Calculated properties

* Cs2MoOF5 (I4mm): PET-OMat-S (machine-learned potential) volume per atom 22.9 A^3/atom
* AcCuO6Te (P312), strained +1.2% in shear between [11-20] and [0001]: PBEsol wavenumber of the lowest-lying optical phonon at the Brillouin zone centre (negative if imaginary) 95.82 1/cm